DFT results

RhPt7Bi2Sb2 (I4/mmm, no. 139) / DFT-r2SCAN / density of states at the Fermi energy including spin-orbit interaction: 0.65 per eV per atom